Relaxed structures from a DFT study of SiO2 (P41212); α-cristobalite structure, in shear on (011) along [100]

They can include metastable forms, forms that only their symmetry keeps from distorting, and reference structures, such as a clean host or a free molecule. Many lattices were held, and may come from another functional.

The crystal (8 O and 4 Si atoms), relaxed in PBEsol with its shear strain held at 24.5% and its other strains free:
12
Lattice="4.7734 0 0 1.2979 2.748 3.9528 0.4216 -5.774 3.9528" pbc="T T T"
O 1.185 -0.689 1.221
O 2.004 1.348 2.682
Si 4.557 -3.844 3.639
O 4.375 -2.238 3.807
O 1.358 -4.108 4.019
Si 1.99 0.831 4.231
O 5.21 0.389 4.37
O 3.778 -4.88 4.615
Si 4.421 -0.956 4.808
O 2.862 -0.453 4.763
Si 2.235 -4.97 5.106
O 5.193 -1.474 6.147

The crystal (8 O and 4 Si atoms), relaxed in PBEsol with its shear strain held at 28% and its other strains free:
12
Lattice="4.736 0 0 1.4902 2.6884 3.9072 0.4683 -5.8066 3.9072" pbc="T T T"
O 1.187 -0.684 1.242
O 2.104 1.34 2.665
Si 4.617 -3.897 3.564
O 4.46 -2.287 3.736
O 1.459 -4.158 3.947
Si 2.136 0.795 4.207
O 5.319 0.352 4.357
O 3.864 -4.956 4.539
O 2.994 -0.506 4.73
Si 4.554 -1.019 4.755
Si 2.326 -5.017 5.049
O 5.381 -1.575 6.049

The crystal (8 O and 4 Si atoms), relaxed in PBEsol with its shear strain held at 31.5% and its other strains free:
12
Lattice="4.7075 0 0 1.6828 2.6293 3.8619 0.5146 -5.8481 3.8619" pbc="T T T"
O 1.191 -0.679 1.257
O 2.207 1.322 2.646
Si 4.68 -3.956 3.489
O 4.547 -2.342 3.674
O 1.553 -4.216 3.88
Si 2.287 0.755 4.183
O 5.445 0.308 4.348
O 3.944 -5.036 4.456
Si 4.698 -1.086 4.705
O 3.14 -0.557 4.696
Si 2.414 -5.074 4.99
O 5.58 -1.676 5.95

The crystal (8 O and 4 Si atoms), relaxed in PBEsol with its shear strain held at 35% and its other strains free:
12
Lattice="4.6818 0 0 1.872 2.5756 3.8163 0.5674 -5.896 3.8163" pbc="T T T"
O 1.193 -0.673 1.267
O 2.318 1.299 2.623
Si 4.745 -4.016 3.417
O 4.631 -2.402 3.627
O 1.645 -4.275 3.819
Si 2.443 0.718 4.154
O 5.579 0.262 4.334
O 4.025 -5.129 4.363
Si 4.848 -1.15 4.657
O 3.293 -0.601 4.662
Si 2.508 -5.137 4.93
O 5.784 -1.767 5.851

The crystal (8 O and 4 Si atoms), relaxed in PBEsol with its shear strain held at 38.5% and its other strains free:
12
Lattice="4.659 0 0 2.0582 2.5246 3.7716 0.6263 -5.9543 3.7716" pbc="T T T"
O 1.192 -0.667 1.277
O 2.438 1.271 2.597
Si 4.81 -4.081 3.35
O 4.715 -2.469 3.591
O 1.734 -4.341 3.769
Si 2.604 0.68 4.124
O 4.103 -5.233 4.261
O 5.722 0.209 4.313
Si 5.004 -1.217 4.61
O 3.456 -0.641 4.63
Si 2.603 -5.212 4.871
O 5.992 -1.854 5.753

The crystal (8 O and 4 Si atoms), relaxed in PBEsol with its shear strain held at 42% and its other strains free:
12
Lattice="4.6368 0 0 2.2405 2.4765 3.7257 0.6924 -6.0191 3.7257" pbc="T T T"
O 1.193 -0.662 1.286
O 2.561 1.233 2.565
Si 4.877 -4.147 3.283
O 4.803 -2.538 3.564
O 1.821 -4.413 3.72
O 4.179 -5.341 4.15
Si 2.767 0.641 4.091
O 5.872 0.156 4.293
Si 5.163 -1.284 4.561
O 3.624 -0.679 4.596
Si 2.705 -5.294 4.81
O 6.199 -1.938 5.653

The crystal (8 O and 4 Si atoms), relaxed in PBEsol with its shear strain held at 45.5% and its other strains free:
12
Lattice="4.6131 0 0 2.4212 2.429 3.6809 0.7618 -6.0976 3.6809" pbc="T T T"
Si 2.044 0.706 1.069
O 1.191 -0.659 1.289
O 2.692 1.18 2.527
Si 4.94 -4.218 3.222
O 4.887 -2.616 3.552
O 1.906 -4.495 3.68
O 4.251 -5.459 4.032
Si 2.933 0.596 4.053
O 6.023 0.099 4.272
Si 5.325 -1.355 4.516
O 3.795 -0.72 4.561
O 6.408 -2.019 5.557

The crystal (8 O and 4 Si atoms), relaxed in PBEsol with its shear strain held at 49% and its other strains free:
12
Lattice="4.5864 0 0 2.6103 2.3605 3.6374 0.8148 -6.2663 3.6374" pbc="T T T"
Si 2.071 0.662 1.048
O 1.193 -0.688 1.276
O 2.812 1.069 2.484
Si 4.978 -4.351 3.188
O 4.998 -2.756 3.558
O 1.965 -4.669 3.666
O 4.293 -5.66 3.893
Si 3.102 0.502 4.006
O 6.175 0.011 4.296
Si 5.496 -1.468 4.469
O 3.969 -0.817 4.467
O 6.609 -2.137 5.48

The crystal (8 O and 4 Si atoms), relaxed in PBEsol with its shear strain held at 47.25% and its other strains free:
12
Lattice="4.601 0 0 2.5138 2.3991 3.661 0.792 -6.1823 3.661" pbc="T T T"
Si 2.057 0.683 1.058
O 1.194 -0.676 1.282
O 2.746 1.128 2.508
Si 4.963 -4.284 3.208
O 4.952 -2.685 3.555
O 1.938 -4.583 3.674
O 4.278 -5.56 3.968
Si 3.015 0.553 4.031
O 6.098 0.062 4.294
Si 5.412 -1.407 4.495
O 3.882 -0.768 4.505
O 6.509 -2.072 5.524

The crystal (8 O and 4 Si atoms), relaxed in PBEsol with its shear strain held at 52.5% and its other strains free:
12
Lattice="4.5379 0 0 2.7895 2.2795 3.6018 0.8872 -6.5522 3.6018" pbc="T T T"
Si 2.074 0.598 1.025
O 1.201 -0.757 1.228
O 2.868 0.913 2.45
Si 5.008 -4.562 3.193
O 5.172 -2.969 3.567
O 2.015 -4.952 3.708
O 4.326 -5.941 3.768
Si 3.258 0.356 3.949
O 4.145 -0.984 4.255
Si 5.665 -1.635 4.434
O 6.321 -0.126 4.39
O 6.792 -2.302 5.454

The crystal (8 O and 4 Si atoms), relaxed in PBEsol with its shear strain held at 56% and its other strains free, with forces of up to 0.12 eV/Å left:
12
Lattice="3.8641 0 0 2.95 2.0695 3.5839 0.9958 -7.6521 3.5839" pbc="T T T"
O 1.085 -0.946 0.715
Si 1.833 0.445 0.954
O 2.565 0.273 2.384
O 3.967 -6.886 3.436
Si 4.516 -5.306 3.41
O 4.199 -1.539 3.585
O 4.929 -3.725 3.741
Si 3.294 -0.182 3.754
O 1.972 -5.808 4.383
Si 5.465 -2.285 4.442
O 6.05 -0.744 4.796
O 6.485 -2.966 5.616

The crystal (8 O and 4 Si atoms), relaxed in PBEsol with its shear strain held at 50.75% and its other strains free:
12
Lattice="4.5677 0 0 2.6965 2.3259 3.6199 0.8576 -6.3907 3.6199" pbc="T T T"
Si 2.074 0.635 1.039
O 1.199 -0.718 1.258
O 2.842 1.006 2.469
Si 5.004 -4.445 3.186
O 5.088 -2.851 3.562
O 1.997 -4.794 3.68
O 4.321 -5.784 3.837
Si 3.179 0.442 3.98
O 6.251 -0.046 4.337
O 4.058 -0.889 4.367
Si 5.583 -1.541 4.451
O 6.706 -2.208 5.462

The crystal (8 O and 4 Si atoms), relaxed in RPBE with its shear strain held at 1.4% and its other strains free:
12
Lattice="5.1334 0 0 0.0741 2.9856 4.1759 0.0279 -5.8415 4.1759" pbc="T T T"
O 1.249 -0.74 1.074
Si 1.506 0.865 1.209
O 1.363 1.289 2.778
Si 4.098 -3.756 4.005
O 3.865 -2.148 4.147
Si 1.142 0.9 4.346
O 0.485 -4.124 4.471
O 4.755 0.342 4.543
O 3.054 -4.615 4.917
O 2.191 -0.239 4.862
Si 3.711 -0.8 5.055
O 3.98 -1.19 6.616

The crystal (8 O and 4 Si atoms), relaxed in RPBE with its shear strain held at 3.5% and its other strains free:
12
Lattice="5.1275 0 0 0.1851 2.9821 4.1742 0.07 -5.8435 4.1742" pbc="T T T"
O 1.253 -0.74 1.08
Si 1.532 0.862 1.206
O 1.424 1.293 2.776
Si 4.158 -3.761 4
O 3.941 -2.152 4.15
Si 1.235 0.9 4.348
O 0.553 -4.133 4.459
O 4.842 0.346 4.543
O 3.122 -4.63 4.909
O 2.283 -0.241 4.865
Si 3.806 -0.802 5.057
O 4.112 -1.189 6.611

The crystal (8 O and 4 Si atoms), relaxed in RPBE with its shear strain held at 7% and its other strains free:
12
Lattice="5.1075 0 0 0.3706 2.971 4.169 0.1394 -5.8525 4.169" pbc="T T T"
O 1.253 -0.74 1.086
Si 1.576 0.855 1.199
O 1.526 1.293 2.772
Si 4.253 -3.775 3.986
O 4.056 -2.165 4.152
Si 1.384 0.895 4.348
O 0.675 -4.146 4.435
O 4.968 0.35 4.541
O 3.238 -4.667 4.894
O 2.426 -0.252 4.873
Si 3.952 -0.811 5.058
O 4.327 -1.199 6.599

The crystal (8 O and 4 Si atoms), relaxed in RPBE with its shear strain held at 10.5% and its other strains free:
12
Lattice="5.0756 0 0 0.5567 2.9526 4.1602 0.2074 -5.8683 4.1602" pbc="T T T"
O 1.248 -0.739 1.089
Si 1.621 0.846 1.192
O 1.628 1.288 2.766
Si 4.342 -3.797 3.968
O 4.158 -2.186 4.152
Si 1.527 0.883 4.345
O 0.803 -4.162 4.405
O 5.075 0.351 4.533
O 3.356 -4.721 4.874
O 2.555 -0.275 4.883
Si 4.086 -0.83 5.057
O 4.535 -1.218 6.579

The crystal (8 O and 4 Si atoms), relaxed in RPBE with its shear strain held at 14% and its other strains free:
12
Lattice="5.0343 0 0 0.7433 2.9277 4.1474 0.2745 -5.8889 4.1474" pbc="T T T"
O 1.238 -0.737 1.095
Si 1.667 0.834 1.184
O 1.732 1.28 2.757
Si 4.424 -3.824 3.943
O 4.249 -2.215 4.15
Si 1.665 0.867 4.338
O 0.936 -4.18 4.37
O 5.167 0.347 4.519
O 3.472 -4.788 4.844
O 2.673 -0.306 4.892
Si 4.212 -0.855 5.052
O 4.739 -1.245 6.55

The crystal (8 O and 4 Si atoms), relaxed in RPBE with its shear strain held at 17.5% and its other strains free:
12
Lattice="4.9894 0 0 0.9307 2.8952 4.1303 0.3401 -5.9184 4.1303" pbc="T T T"
O 1.226 -0.735 1.103
Si 1.712 0.821 1.175
O 1.838 1.27 2.747
Si 4.501 -3.862 3.913
O 4.335 -2.255 4.144
O 1.065 -4.209 4.331
Si 1.804 0.845 4.329
O 5.257 0.333 4.502
O 3.584 -4.868 4.804
O 2.792 -0.343 4.896
Si 4.335 -0.891 5.043
O 4.94 -1.285 6.512

The crystal (8 O and 4 Si atoms), relaxed in RPBE with its shear strain held at 21% and its other strains free:
12
Lattice="4.9427 0 0 1.1192 2.8562 4.1083 0.4035 -5.9567 4.1083" pbc="T T T"
O 1.212 -0.733 1.111
Si 1.756 0.805 1.164
O 1.946 1.256 2.733
Si 4.574 -3.909 3.877
O 4.417 -2.304 4.136
O 1.192 -4.247 4.288
Si 1.944 0.816 4.315
O 5.348 0.309 4.48
O 3.69 -4.961 4.751
O 2.913 -0.384 4.895
Si 4.459 -0.936 5.029
O 5.139 -1.335 6.466

The crystal (8 O and 4 Si atoms), relaxed in RPBE with its shear strain held at 24.5% and its other strains free:
12
Lattice="4.8979 0 0 1.3088 2.8117 4.0824 0.4646 -6.0054 4.0824" pbc="T T T"
O 1.201 -0.732 1.117
Si 1.798 0.787 1.152
O 2.055 1.238 2.716
Si 4.641 -3.965 3.837
O 4.499 -2.364 4.128
O 1.311 -4.298 4.244
Si 2.088 0.781 4.296
O 5.447 0.274 4.458
O 3.79 -5.063 4.688
O 3.041 -0.43 4.888
Si 4.588 -0.991 5.011
O 5.336 -1.396 6.414

The crystal (8 O and 4 Si atoms), relaxed in RPBE with its shear strain held at 28% and its other strains free:
12
Lattice="4.8536 0 0 1.499 2.7608 4.0533 0.5248 -6.0651 4.0533" pbc="T T T"
O 1.194 -0.732 1.124
Si 1.839 0.767 1.139
O 2.165 1.214 2.696
Si 4.704 -4.03 3.794
O 4.581 -2.433 4.118
O 1.424 -4.363 4.198
Si 2.236 0.739 4.274
O 5.552 0.227 4.434
O 3.882 -5.175 4.615
O 3.173 -0.484 4.874
Si 4.72 -1.056 4.989
O 5.532 -1.468 6.357

The crystal (8 O and 4 Si atoms), relaxed in RPBE with its shear strain held at 31.5% and its other strains free:
12
Lattice="4.8128 0 0 1.6908 2.7053 4.0194 0.5817 -6.1332 4.0194" pbc="T T T"
O 1.192 -0.735 1.128
Si 1.88 0.745 1.123
O 2.275 1.184 2.672
Si 4.765 -4.102 3.747
O 4.666 -2.51 4.106
O 1.529 -4.437 4.151
Si 2.387 0.691 4.246
O 5.664 0.173 4.409
O 3.97 -5.294 4.532
O 3.31 -0.542 4.853
Si 4.856 -1.127 4.962
O 5.726 -1.546 6.294

The crystal (8 O and 4 Si atoms), relaxed in RPBE with its shear strain held at 35% and its other strains free:
12
Lattice="4.7758 0 0 1.8849 2.6434 3.9825 0.6341 -6.2163 3.9825" pbc="T T T"
O 1.194 -0.742 1.127
Si 1.921 0.72 1.107
O 2.386 1.145 2.646
Si 4.821 -4.185 3.698
O 1.623 -4.53 4.106
O 4.759 -2.597 4.089
Si 2.543 0.633 4.215
O 4.047 -5.42 4.441
O 5.788 0.107 4.387
O 3.456 -0.611 4.821
Si 4.999 -1.211 4.931
O 5.915 -1.639 6.23

The crystal (8 O and 4 Si atoms), relaxed in RPBE with its shear strain held at 38.5% and its other strains free:
12
Lattice="4.74 0 0 2.0803 2.5784 3.9417 0.684 -6.3083 3.9417" pbc="T T T"
O 1.199 -0.752 1.123
Si 1.96 0.694 1.089
O 2.498 1.097 2.617
Si 4.872 -4.273 3.646
O 1.711 -4.632 4.062
O 4.855 -2.689 4.067
Si 2.702 0.569 4.178
O 4.117 -5.552 4.34
O 5.915 0.037 4.368
O 3.604 -0.686 4.783
Si 5.146 -1.3 4.894
O 6.104 -1.738 6.163

The crystal (8 O and 4 Si atoms), relaxed in RPBE with its shear strain held at 45.5% and its other strains free, with forces of up to 0.11 eV/Å left:
12
Lattice="4.6601 0 0 2.4663 2.4309 3.8519 0.7933 -6.5689 3.8519" pbc="T T T"
Si 2.028 0.619 1.048
O 1.208 -0.793 1.098
O 2.75 0.931 2.533
Si 4.956 -4.495 3.555
O 1.857 -4.904 4.031
O 5.06 -2.922 4.028
O 4.224 -5.879 4.079
Si 3.032 0.395 4.085
O 6.172 -0.134 4.331
O 3.913 -0.883 4.669
Si 5.449 -1.519 4.809
O 6.472 -1.962 6.031

The crystal (8 O and 4 Si atoms), relaxed in RPBE with its shear strain held at 43.75% and its other strains free:
12
Lattice="4.6813 0 0 2.3696 2.4712 3.8757 0.7662 -6.4956 3.8757" pbc="T T T"
O 1.206 -0.781 1.106
Si 2.013 0.639 1.058
O 2.688 0.98 2.555
Si 4.938 -4.434 3.578
O 1.823 -4.828 4.035
O 5.008 -2.859 4.043
O 4.203 -5.794 4.147
Si 2.948 0.444 4.11
O 6.107 -0.087 4.336
O 3.834 -0.828 4.704
Si 5.372 -1.457 4.834
O 6.381 -1.895 6.066

The crystal (8 O and 4 Si atoms), relaxed in RPBE with its shear strain held at 44.63% and its other strains free:
12
Lattice="4.6699 0 0 2.4165 2.4511 3.8647 0.7833 -6.5373 3.8647" pbc="T T T"
O 1.207 -0.788 1.098
Si 2.021 0.626 1.05
O 2.724 0.949 2.539
Si 4.948 -4.466 3.571
O 1.841 -4.869 4.041
O 5.034 -2.894 4.046
O 4.215 -5.842 4.106
Si 2.99 0.416 4.095
O 6.139 -0.116 4.326
O 3.873 -0.856 4.691
Si 5.409 -1.489 4.826
O 6.424 -1.92 6.055
